Calculated properties

TiRh3Zn2 in Cmmm; DFT-r2SCAN; electrons per atom (filled shells, Ti 3d): 2.7; band centre from the Fermi level (filled shells, Ti 3d): -2.70 eV; electrons per atom (filled shells, Rh 4d): 8.5; band centre from the Fermi level (filled shells, Rh 4d): -2.57 eV; electrons per atom (filled shells, Zn 3d): 10; band centre from the Fermi level (filled shells, Zn 3d): -6.96 eV
In$_{3}$Au$_{3}$Cu$_{2}$Pd in P$\bar{6}$2m; DFT-r2SCAN; electrons per atom (filled shells, Pd 4d): 9.4; band centre from the Fermi level (filled shells, Pd 4d): -3.54 eV; electrons per atom (filled shells, Cu 3d): 9.8; band centre from the Fermi level (filled shells, Cu 3d): -2.88 eV; electrons per atom (filled shells, Au 5d): 9.7; band centre from the Fermi level (filled shells, Au 5d): -4.94 eV
AgRuLa$_{2}$N in P4/mmm; DFT-r2SCAN; electrons per atom (filled shells, La 5d): 2.0; band centre from the Fermi level (filled shells, La 5d): -2.35 eV; electrons per atom (filled shells, La 4f): 0.2; band centre from the Fermi level (filled shells, La 4f): -2.17 eV; electrons per atom (filled shells, Ru 4d): 6.9; band centre from the Fermi level (filled shells, Ru 4d): -2.41 eV
Cs2KCmF6 in P-1; DFT-r2SCAN; electrons per atom (filled shells, Cm 5f): 7.1; band centre from the valence band top (filled shells, Cm 5f): -0.42 eV; electrons per atom (filled shells, F 2p): 5.7; band centre from the valence band top (filled shells, F 2p): -3.27 eV
CaNi$_{2}$V$_{2}$O$_{18}$P$_{4}$ in Pmc2$_{1}$; r²SCAN+U; electrons per atom (filled shells, Ni 3d): 8.2; band centre from the valence band top (filled shells, Ni 3d): -2.81 eV; electrons per atom (filled shells, V 3d): 2.8; band centre from the valence band top (filled shells, V 3d): -4.54 eV; electrons per atom (filled shells, P 3p): 1.0; band centre from the valence band top (filled shells, P 3p): -5.67 eV
Rh3AuGa2 in P4/mmm; DFT-r2SCAN; electrons per atom (filled shells, Rh 4d): 8.4; band centre from the Fermi level (filled shells, Rh 4d): -2.42 eV; electrons per atom (filled shells, Au 5d): 9.7; band centre from the Fermi level (filled shells, Au 5d): -4.02 eV; electrons per atom (filled shells, Ga 4s): 1.0; band centre from the Fermi level (filled shells, Ga 4s): -7.65 eV
RhMo$_{5}$Nb$_{6}$ in Immm; DFT-r2SCAN; electrons per atom (filled shells, Nb 4d): 4.1; band centre from the Fermi level (filled shells, Nb 4d): -2.36 eV; electrons per atom (filled shells, Mo 4d): 5.3; band centre from the Fermi level (filled shells, Mo 4d): -2.14 eV; electrons per atom (filled shells, Rh 4d): 8.1; band centre from the Fermi level (filled shells, Rh 4d): -3.35 eV
Au$_{3}$Nd$_{10}$As$_{8}$O$_{10}$ in I4/m; DFT-r2SCAN; electrons per atom (filled shells, As 4p): 3.6; band centre from the Fermi level (filled shells, As 4p): -3.06 eV; electrons per atom (filled shells, O 2p): 4.8; band centre from the Fermi level (filled shells, O 2p): -4.54 eV
BiCoHf$_{3}$ in P2$_{1}$/m; DFT-r2SCAN; electrons per atom (filled shells, Bi 6p): 3.6; band centre from the Fermi level (filled shells, Bi 6p): -3.49 eV
CrCo$_{2}$Ge in P4/mmm; DFT-r2SCAN; electrons per atom (filled shells, Co 3d): 7.9; band centre from the Fermi level (filled shells, Co 3d): -1.98 eV; electrons per atom (filled shells, Cr 3d): 5.2; band centre from the Fermi level (filled shells, Cr 3d): -1.80 eV; electrons per atom (filled shells, Ge 4s): 1.4; band centre from the Fermi level (filled shells, Ge 4s): -9.86 eV
Cu$_{2}$Ni$_{2}$Ca$_{3}$P$_{4}$ in P$\bar{3}$m1; DFT-r2SCAN; electrons per atom (filled shells, Ni 3d): 8.8; band centre from the Fermi level (filled shells, Ni 3d): -2.32 eV; electrons per atom (filled shells, Cu 3d): 9.8; band centre from the Fermi level (filled shells, Cu 3d): -3.58 eV; electrons per atom (filled shells, P 3p): 4.4; band centre from the Fermi level (filled shells, P 3p): -3.56 eV
Pb$_{3}$Li$_{14}$Cs$_{2}$O$_{14}$ in Immm; DFT-r2SCAN; electrons per atom (filled shells, Cs 5p): 5.9; band centre from the valence band top (filled shells, Cs 5p): -7.10 eV; electrons per atom (filled shells, Pb 6s): 1.0; band centre from the valence band top (filled shells, Pb 6s): -6.37 eV; electrons per atom (filled shells, Pb 6p): 1.0; band centre from the valence band top (filled shells, Pb 6p): -2.77 eV
AlGa$_{7}$Ba$_{2}$ in P$\bar{4}$m2; DFT-r2SCAN; electrons per atom (filled shells, Al 3p): 2.1; band centre from the Fermi level (filled shells, Al 3p): -3.51 eV
GaNi$_{2}$Ge$_{3}$ in C222$_{1}$; DFT-r2SCAN; electrons per atom (filled shells, Ge 4s): 1.4; band centre from the Fermi level (filled shells, Ge 4s): -8.91 eV; electrons per atom (filled shells, Ge 4p): 2.7; band centre from the Fermi level (filled shells, Ge 4p): -4.33 eV
Ga$_{2}$CrMo$_{3}$C$_{2}$ in P3m1; DFT-r2SCAN; electrons per atom (filled shells, Mo 4d): 5.2; band centre from the Fermi level (filled shells, Mo 4d): -3.44 eV; electrons per atom (filled shells, Cr 3d): 5.0; band centre from the Fermi level (filled shells, Cr 3d): -2.41 eV; electrons per atom (filled shells, Ga 4s): 1.1; band centre from the Fermi level (filled shells, Ga 4s): -6.74 eV
Ru$_{2}$Sr$_{2}$CP$_{2}$ in C2/m; DFT-r2SCAN; electrons per atom (filled shells, Ru 4d): 7.4; band centre from the Fermi level (filled shells, Ru 4d): -3.56 eV; electrons per atom (filled shells, C 2p): 3.2; band centre from the Fermi level (filled shells, C 2p): -4.24 eV; electrons per atom (filled shells, P 3p): 3.9; band centre from the Fermi level (filled shells, P 3p): -4.03 eV